DFT results

## initially clean Cu(100) with 1.0 Cl atoms added per nm², recoil ejection of Cu from the surface, kick along the outward normal to the Cu atom, which has 8 Cu-Cu and 1 Cu-Cl bonds to the surface and lies 1.67 Å below the highest atom, 1.01 nm² cell at 0 K, one trajectory after a recoil of 5.337 eV
r2SCAN molecular dynamics results
kinetic energy of the Cu along the normal (at 14.33 fs): 4.81 eV
kinetic energy of the Cu along the normal (at 26.5 fs): 3.95 eV
kinetic energy of the Cu along the normal (at 42.7 fs): 3.00 eV
kinetic energy of the Cu along the normal (at 60.83 fs): 2.24 eV
kinetic energy of the Cu along the normal (at 82.05 fs): 1.51 eV
kinetic energy of the Cu along the normal (at 107.79 fs): 0.91 eV